DFT results

low-density amorphous structure of InGaZnO$_{4}$ at 5.24 grams per cubic centimetre, Zn atom (neighbours O at 1.91, 1.96, 1.97 and 2.17 Å; nearest metal Zn at 3.02 Å; 2.62 Å from the defect) at interstitial H (charge +1; as a hydroxyl; nearest metals Zn at 2.4 Å, In at 2.6 Å, Zn at 2.6 Å, Zn at 2.8 Å and In at 2.9 Å) by DFT-r2SCAN (remark: such values missed their lab check; a learned potential made the glass) => C_Q (e²qQ/h) of ⁶⁷Zn 28.7 MHz, quadrupole asymmetry parameter η 0.26